Calculations on a (110)-oriented surface of Mo2MnB2 (P4/mbm) with DFT (r2SCAN) yield a surface energy of 3.37 J/m2. Calculations on a (100)-oriented surface of rocksalt BaTe with DFT (r2SCAN) yield a surface energy of 0.29 J/m2. With DFT (r2SCAN), we obtain for the (001) surface of Ga3AlP4 (I-42m) a surface energy of 1.24 J/m2. With r2SCAN+rVV10, we obtain for a (0001)-oriented surface of Ca3Al2O6 (R3) a surface energy of 1.38 J/m2. Calculations on the (10-1) surface of Cu4CdSi2S7 (Cc) with DFT (r2SCAN) yield a surface energy of 0.49 J/m2. Calculations on the (331) surface of Zr2Ga3 (Fdd2) with DFT (r2SCAN) yield a surface energy of 1.72 J/m2. With DFT (r2SCAN), we obtain for a (10-11)-oriented surface of SrMg2Sb2 (P-3m1) a surface energy of 0.44 J/m2. Calculations on the (010) surface of Cu2CdGeTe2S2 (Fmm2) with r2SCAN+rVV10 yield a surface energy of 0.64 J/m2. With DFT (r2SCAN), we obtain for a (311)-oriented surface of W31In (Fm-3m) a surface energy of 3.83 J/m2. Calculations on a (0001)-oriented surface of Mg3Nb6O11 (P-3m1) with r2SCAN+rVV10 (remark: may be polar) yield a surface energy of 1.83 J/m2. With r2SCAN+rVV10, we obtain for the (102) surface of Al4SnSb2Te (I-42m) a surface energy of 0.74 J/m2. Calculations on the (0001) surface of BiScTe3 (R3m) with r2SCAN+rVV10 yield a surface energy of 0.23 J/m2. Calculations on a (01-11)-oriented surface of Mg3SeS2 (P-3m1) with DFT (r2SCAN) yield a surface energy of 0.61 J/m2. Calculations on a (112)-oriented surface of Ni3Pt4Ga (I4/mmm) with DFT (LDA) yield a surface energy of 2.28 J/m2. Calculations on the (111) surface of Mg3N2 (Ia-3) with DFT (r2SCAN) yield a surface energy of 1.24 J/m2. Calculations on a (100)-oriented surface of MgTi3N4 (Pm-3m) with r2SCAN+rVV10 yield a surface energy of 1.64 J/m2.